Computed values

We ran DFT (r2SCAN) on near-interface As vacancy in Al2O3/In0.5Ga0.5As(110) (In0.5Ga0.5As side of interface 1 (upper (110) face, against Al2O3), 3.1 Å deep, coordinated by 2 Ga + 2 In) (remark: one site in one model; one charge is only metastable; the same calculation in HSE06 missed its lab check) and found that its transition level above valence band of In0.5Ga0.5As (+3/+2) is -0.26 eV.